Computed values

Compound & Case & Functional & Remark & Lowest-energy charge state with the Fermi level at the Si$_{0.75}$Ge$_{0.25}$ valence band edge [e] & Most stable defect charge when the Fermi energy is at the bottom of the Si$_{0.75}$Ge$_{0.25}$ conduction band [e] \\
\hline
interstitial hydrogen near the SiO$_2$-on-Si$_{0.75}$Ge$_{0.25}$(110) interface, Si$_{0.75}$Ge$_{0.25}$ strained to Si & depth 0.6 Å in Si$_{0.75}$Ge$_{0.25}$ (interface 2), 2-fold Si coordination for q = +1, 1-fold for q = -1 & r²SCAN & one site in one model; shallow levels aren't counted & 1 & -1 \\
H at an interstitial site near the interface between HfO$_2$/SiO$_2$ and strained Si$_{0.75}$Ge$_{0.25}$(001) (in-plane lattice parameter of Si) & Si$_{0.75}$Ge$_{0.25}$ side of interface 4 with SiO$_2$ (lower Si$_{0.75}$Ge$_{0.25}$(001) face), distance 6.6 Å, bonded neighbors 2 Si for charge +1 and 1 Si for charge -1 & HISS & one site in one model; shallow levels aren't counted & 1 & -1 \\